Formula & Symmetry & System & Theory & Result \\
\hline
chalcopyrite zinc tin phosphide & - & - & r²SCAN & magnetic moment 0.00 μB per atom \\
Cs2RbCdGaTe4 & P212121 & temperature: 300 & r²SCAN & κ$_{ph}$ ∥ c (300 K, BTE, r2SCAN) 0.25 W/m·K \\
TiFe3Co8Al4 & Pm-3m & - & r²SCAN & volume 11.6 Å³/atom \\
ZnGeN$_{2}$ (zinc germanium nitride) & Pna2$_{1}$ & temperature: 300 & Boltzmann equation in PET-MAD, on a structure that the potential relaxed and DFT didn't & mean lattice thermal conductivity κ$_{L}$ at room temperature (BTE, machine learning potential) 67.32 W/m·K; lattice thermal conductivity (LTC) along the highest-LTC direction, MLFF-based BTE, 300 K 70.44 W/m·K; lowest principal lattice thermal conductivity (LTC) at room temperature from a phonon BTE calculation with a machine learning potential (MLP) 63.80 W/m·K; κ$_{L}$,max/κ$_{L}$,min at room temperature (MLIP, BTE) 1.10; MLIP-BTE average κ$_{lat}$ at room temperature with no isotope scattering 73.48 W/m·K; average phonon linewidth-to-frequency ratio at room temperature from the Boltzmann transport equation with a machine-learned interatomic potential 0.70 % \\
ScOF (scandium oxyfluoride) & Pca2$_{1}$ & - & r²SCAN & ρ$_{calc}$ 3.95 g/cm^3; decomposition energy (negative if stable) 17 meV per atom; cohesive energy of the solid 6.64 eV atom⁻¹ \\
LiTiWCo2As3 & P3m1 & - & r²SCAN & volume 16.2 Å³/atom \\
K2InGaSn4 & Cc & temperature: 900, bands: hse06, carriers: electrons, doping: 19 & AMSET without the carriers' screening of phonons (r2SCAN's bands fitted to HSE06's, with spin-orbit coupling) & POP share of the total electron scattering rate at 900 K (pure crystal) 75 %; polar optical phonon scattering rate of electrons in the pure crystal at 900 K 32.1 per ps; σ (AMSET, n$_{e}$ = 10¹⁹ cm⁻³, T = 900 K) 113 S/cm; AMSET thermopower at n = 10¹⁹ cm⁻³ and T = 900 K -448 μV/K \\
TmSbTe & P4/nmm & - & r2SCAN+rVV10 & ρ$_{calc}$ 8.59 g/cm^3; decomposition energy (negative if stable) -30 meV per atom; DOS(E$_{F}$) 0.21 per eV per atom \\
Pd$_{3}$P$_{4}$S$_{2}$ & P2$_{1}$/c & - & HSE06+D3 & volume 16.8 Å³/atom \\
NiPb$_{2}$ intermetallic & P4$_{2}$/mnm & - & r²SCAN & heat of formation 0.07 eV atom⁻¹ \\
Ba2TiTa2WO12 & P3 & - & r2SCANh & calculated E$_{g}$^SOC 4.46 eV; ρ$_{calc}$ 6.43 g/cm^3; decomposition energy (negative if stable) 29 meV per atom \\
Ti2SnO6 & C2/c & - & HSE06, on the structure from r2SCAN, of the electrons alone, at long wavelengths & birefringence at the HSE06 level 0.057; n (HSE06) 2.224 \\
nickel manganese sulfide Ni$_{2}$MnS$_{3}$ & P6$_{3}$/mmc & - & r²SCAN & ρ$_{calc}$ 4.96 g/cm^3; decomposition energy (negative if stable) 30 meV per atom; cohesive energy of the solid 4.23 eV atom⁻¹ \\
lithium titanium oxide Li$_{2}$TiO$_{2}$ & R3m & - & r²SCAN & heat of formation -2.13 eV atom⁻¹ \\
zinc cobalt selenide ZnCo$_{2}$Se$_{4}$ & P3m1 & (0001) face & r2SCAN+rVV10 & surface energy σ 0.17 J m⁻² \\
NaInBiSb3 & Pnma & temperature: 600, bands: hse06, carriers: electrons, doping: 19 & AMSET without the carriers' screening of phonons (r2SCAN's bands fitted to HSE06's, with spin-orbit coupling) & polar optical phonon scattering rate of electrons in the pure crystal at 600 K 55.5 per ps; AMSET thermopower at n = 10¹⁹ cm⁻³ and T = 600 K -304 μV/K \\
PbSiF$_{6}$ (lead fluorosilicate) & P4$_{2}$/mcm & - & r2SCAN+rVV10 & calculated band-gap energy 6.15 eV \\
RhCuAl$_{2}$ intermetallic & Fm$\bar{3}$m & - & r2SCAN, from the optical spectrum & ω$_{p}$,intra 7.46 eV \\
Th$_{2}$SrB$_{2}$O$_{8}$ & R$\bar{3}$m & - & r2SCAN+rVV10 & ρ$_{calc}$ 8.18 g/cm^3; decomposition energy (negative if stable) 179 meV per atom; cohesive energy of the solid 7.19 eV atom⁻¹ \\
K2In2BiSb & C2/m & - & r2SCAN+rVV10 & ρ$_{calc}$ 5.28 g/cm^3; decomposition energy (negative if stable) 2 meV per atom; cohesive energy of the solid 2.54 eV atom⁻¹; DOS(E$_{F}$) 0.01 per eV per atom \\
Ga$_{4}$SiO$_{8}$ & C2/m & - & r²SCAN & ρ$_{calc}$ 5.32 g/cm^3; decomposition energy (negative if stable) 65 meV per atom; cohesive energy of the solid 5.22 eV atom⁻¹ \\
cesium sodium tin antimonide CsNaSn$_{2}$Sb$_{2}$ & R$\bar{3}$m & - & r2SCAN+rVV10 & phonon thermal conductivity κ$_{ph}$ in the direction where it is highest, from the Boltzmann equation with r2SCAN at room temperature 1.18 W/m·K \\
magnesium tantalum nitride Mg$_{2}$TaN$_{3}$ & Cmc2$_{1}$ & - & r²SCAN & magnetic moment 0.00 μB per atom \\
TiMn$_{3}$ intermetallic & Fm$\bar{3}$m & - & r²SCAN & magnetic moment 0.22 μB per atom \\